Computed values

* La/Ta co-doped tetragonal ZrO₂ (P42/nmc) with 6.25% La and 6.25% Ta on the cation sites, cell and ions relaxed to zero stress, single Zr₂₈La₂Ta₂O₆₄ SQS cell: r²SCAN+rVV10 ECN of La 7.9, mean bond length around La 2.413 angstrom, ECN of Zr 6.6, mean bond length around Zr 2.152 angstrom, ECN of Ta 4.8, mean bond length around Ta 1.951 angstrom
* tetragonal HfO₂ (P42/nmc) whose cation sites are 3.12% La and 3.12% Sc and whose O sites are 1.56% vacant for charge compensation, cell and ions relaxed to zero stress, single Hf₃₀LaScO₆₃ SQS cell: r²SCAN+rVV10 (remark: the tetragonal cell is distorted, and is tetragonal only on average) ECN of La 7.9, mean bond length around La 2.478 angstrom, ECN of Hf 6.6, mean bond length around Hf 2.131 angstrom, ECN of Sc 7.6, mean bond length around Sc 2.228 angstrom
* (La, Ti)-codoped HfO₂ in the antipolar Pbca structure (12.5% and 6.25% cation substitution, respectively, with compensating vacancies at 3.12% of O sites), cell and ions relaxed to zero stress, single Hf₂₆La₄Ti₂O₆₂ SQS cell: r²SCAN+rVV10 ECN of La 7.2, mean bond length around La 2.436 angstrom, ECN of Hf 6.6, mean bond length around Hf 2.127 angstrom, ECN of Ti 4.9, mean bond length around Ti 1.944 angstrom
* P42/nmc-phase Hf₀.₅Zr₀.₅O₂ whose cation sites are 6.25% La and whose O sites are 1.56% vacant, the vacancies compensating the dopant, cell and ions relaxed to zero stress, single Hf₁₅Zr₁₅La₂O₆₃ SQS cell: r²SCAN+rVV10 (remark: the tetragonal cell is distorted, and is tetragonal only on average) ECN of La 7.0, mean bond length around La 2.420 angstrom, ECN of Hf 6.4, mean bond length around Hf 2.125 angstrom, ECN of Zr 6.8, mean bond length around Zr 2.160 angstrom
* La/Cl co-substituted rutile TiO₂ (1 Ti-site La and 1 O-site Cl per 8 f.u.), lowest-energy ordering found, stress-free Imm2 structure: r²SCAN+rVV10 (remark: not checked against measurements) ECoN(La) 5.8, maximum lanthanum offset with respect to its site in the ideal structure 0.33 angstrom, maximum oxygen offset with respect to its site in the ideal structure 0.45 angstrom, maximum chlorine offset with respect to its site in the ideal structure 0.00 angstrom
* lanthanum-doped ZrO₂, monoclinic P21/c polymorph, 6.25% cation-site substitution, 1.56% of O sites vacant as compensation, epitaxially strained to the (001) plane of the polar phase at +1% biaxial strain, in its own lowest-energy orientation, single Zr₃₀La₂O₆₃ SQS: r²SCAN+rVV10 ECN of La 6.2, mean bond length around La 2.373 angstrom, ECN of Zr 6.6, mean bond length around Zr 2.150 angstrom, ECN of O 3.4, mean bond length around O 2.155 angstrom
* tetragonal ZrO₂ (P42/nmc) whose cation sites are 6.25% La and 3.12% Ti and whose O sites are 1.56% vacant for charge compensation, cell and ions relaxed to zero stress, single Zr₂₉La₂TiO₆₃ SQS cell: r²SCAN+rVV10 ECN of La 7.8, mean bond length around La 2.430 angstrom, ECN of Zr 6.6, mean bond length around Zr 2.152 angstrom, ECN of Ti 4.2, mean bond length around Ti 1.880 angstrom
* La/Ta co-substituted Pca2₁ ZrO₂ (La on 6.25% of cation sites, Ta on 6.25% of cation sites), (001) film, 0% biaxial strain, one Zr₂₈La₂Ta₂O₆₄ SQS: r²SCAN+rVV10 ECN of La 6.9, mean bond length around La 2.376 angstrom, ECN of Zr 6.7, mean bond length around Zr 2.148 angstrom, ECN of Ta 6.5, mean bond length around Ta 2.044 angstrom
* tetragonal (P42/nmc) Hf0.5Zr0.5O2 with La on 6.25% of the cation sites, compensating vacancies on 1.56% of the O sites and uncompensated vacancies on 3.12% of the O sites, stress-free, one quasi-random Hf15Zr15La2O61 cell: r²SCAN+rVV10 (remark: the tetragonal cell is distorted, and is tetragonal only on average) ECN of La 7.2, mean bond length around La 2.426 angstrom, ECN of Hf 6.4, mean bond length around Hf 2.127 angstrom, ECN of Zr 6.5, mean bond length around Zr 2.157 angstrom
* polar orthorhombic (Pca21) ZrO2 with La on 6.25% of the cation sites, Al on 6.25% of the cation sites and compensating vacancies on 3.12% of the O sites, stress-free, one quasi-random Zr28La2Al2O62 cell: r²SCAN+rVV10 (remark: the polar phase is strongly distorted) ECN of La 7.0, mean bond length around La 2.406 angstrom, ECN of Zr 6.4, mean bond length around Zr 2.137 angstrom, ECN of Al 4.7, mean bond length around Al 1.868 angstrom
* antipolar Pbca-HfO₂ with 6.25% of the host cations replaced by lanthanum and 1.56% of the oxygen sites left vacant to compensate, cell and ions relaxed to zero stress, single Hf₃₀La₂O₆₃ SQS cell: r²SCAN+rVV10 ECN of La 6.5, mean bond length around La 2.384 angstrom, ECN of Hf 6.7, mean bond length around Hf 2.133 angstrom, ECN of O 3.4, mean bond length around O 2.137 angstrom
* (110) superlattice composed of the perovskites SrTiO₃ and LaScO₃, 1 + 1 cation layers per period, relaxed at zero stress, P21: r²SCAN+rVV10 (remark: not checked against measurements) ECoN(La) 8, maximum lanthanum offset with respect to its site in the ideal structure 0.13 angstrom, mean bond distance around Sc 2.076 angstrom, minimum bond length around Sc 2.036 angstrom, ECoN(Sc) 6, maximum scandium offset with respect to its site in the ideal structure 0.02 angstrom
* lanthanum-doped Hf₀.₅Zr₀.₅O₂, monoclinic P21/c polymorph, 6.25% cation-site substitution, 1.56% of O sites vacant as compensation, epitaxially strained to the (001) plane of the polar phase at -3% biaxial strain, in its own lowest-energy orientation, single Hf₁₅Zr₁₅La₂O₆₃ SQS: r²SCAN+rVV10 ECN of La 5.8, mean bond length around La 2.339 angstrom, ECN of Hf 6.5, mean bond length around Hf 2.103 angstrom, ECN of Zr 6.5, mean bond length around Zr 2.114 angstrom
* La/Nb co-substituted ZrO₂ (monoclinic, P21/c) with cation fractions of 3.12% and 3.12%, respectively, cell and ions relaxed to zero stress, single Zr₃₀LaNbO₆₄ SQS cell: r²SCAN+rVV10 ECN of La 6.7, mean bond length around La 2.355 angstrom, ECN of Zr 6.7, mean bond length around Zr 2.144 angstrom, ECN of Nb 6.4, mean bond length around Nb 2.046 angstrom
* La/F co-substituted rutile TiO₂ (1 Ti-site La and 1 O-site F per 16 f.u.), lowest-energy arrangement identified, zero stress, space group Cm (No. 8): r²SCAN+rVV10 (remark: not checked against measurements; the rutile cell is partly reconstructed; the rutile cell can't hold a distortion that may lower it) ECoN(La) 6.1, maximum lanthanum offset with respect to its site in the ideal structure 0.38 angstrom, maximum oxygen offset with respect to its site in the ideal structure 0.50 angstrom, maximum fluorine offset with respect to its site in the ideal structure 0.23 angstrom
* (La, Al)-codoped Hf₀.₅Zr₀.₅O₂ in the antipolar Pbca structure (3.12% and 3.12% cation substitution, respectively, with compensating vacancies at 1.56% of O sites), cell and ions relaxed to zero stress, single Hf₁₅Zr₁₅LaAlO₆₃ SQS cell: r²SCAN+rVV10 ECN of La 6.5, mean bond length around La 2.428 angstrom, ECN of Hf 6.7, mean bond length around Hf 2.126 angstrom, ECN of Zr 6.8, mean bond length around Zr 2.148 angstrom
* P42/nmc-phase ZrO₂ whose cation sites are 12.5% La and whose O sites are 3.12% vacant, the vacancies compensating the dopant, cell and ions relaxed to zero stress, single Zr₂₈La₄O₆₂ SQS cell: r²SCAN+rVV10 ECN of La 7.6, mean bond length around La 2.436 angstrom, ECN of Zr 6.7, mean bond length around Zr 2.158 angstrom, ECN of O 3.4, mean bond length around O 2.176 angstrom
* polar orthorhombic (Pca21) HfO2 with La on 6.25% of the cation sites and W on 3.12% of the cation sites, stress-free, one quasi-random Hf29La2WO64 cell: r²SCAN+rVV10 ECN of La 6.8, mean bond length around La 2.368 angstrom, ECN of Hf 6.7, mean bond length around Hf 2.132 angstrom, ECN of W 6.1, mean bond length around W 1.964 angstrom
* antipolar orthorhombic (Pbca) ZrO2 with La on 3.12% of the cation sites, Ga on 3.12% of the cation sites and compensating vacancies on 1.56% of the O sites, stress-free, one quasi-random Zr30LaGaO63 cell: r²SCAN+rVV10 ECN of La 6.5, mean bond length around La 2.428 angstrom, ECN of Zr 6.7, mean bond length around Zr 2.145 angstrom, ECN of Ga 5.6, mean bond length around Ga 2.018 angstrom
* La/Ta co-substituted HfO₂ (monoclinic, P21/c) with cation fractions of 6.25% and 6.25%, respectively, cell and ions relaxed to zero stress, single Hf₂₈La₂Ta₂O₆₄ SQS cell: r²SCAN+rVV10 ECN of La 6.7, mean bond length around La 2.348 angstrom, ECN of Hf 6.7, mean bond length around Hf 2.129 angstrom, ECN of Ta 6.5, mean bond length around Ta 2.044 angstrom
* wurtzite AlN doped with La (25% of all cation sites), with the dopants filling adjacent c-planes in sequence, relaxed lattice, Al₃₆La₁₂N₄₈ simulation cell: r²SCAN+rVV10 ECN of La 3.6, mean bond length around La 2.250 angstrom, ECN of Al 4.0, mean bond length around Al 1.936 angstrom, ECN of N 3.6, mean bond length around N 1.974 angstrom
* tetragonal (P42/nmc) HfO2 with La on 6.25% of the cation sites and Nb on 6.25% of the cation sites, stress-free, one quasi-random Hf28La2Nb2O64 cell: r²SCAN+rVV10 (remark: the tetragonal cell is distorted, and is tetragonal only on average) ECN of La 7.7, mean bond length around La 2.411 angstrom, ECN of Hf 6.6, mean bond length around Hf 2.137 angstrom, ECN of Nb 4.5, mean bond length around Nb 1.920 angstrom
* La/Ta co-doped tetragonal ZrO₂ (P42/nmc) with 3.12% La and 3.12% Ta on the cation sites, cell and ions relaxed to zero stress, single Zr₃₀LaTaO₆₄ SQS cell: r²SCAN+rVV10 ECN of La 7.8, mean bond length around La 2.397 angstrom, ECN of Zr 6.6, mean bond length around Zr 2.153 angstrom, ECN of Ta 4.4, mean bond length around Ta 1.934 angstrom
* non-polar orthorhombic (Pbcn) HfO2 with La on 6.25% of the cation sites and F on 3.12% of the anion sites, stress-free, one quasi-random Hf30La2O62F2 cell: r²SCAN+rVV10 ECN of La 5.9, mean bond length around La 2.358 angstrom, ECN of Hf 5.8, mean bond length around Hf 2.081 angstrom, ECN of O 2.8, mean bond length around O 2.084 angstrom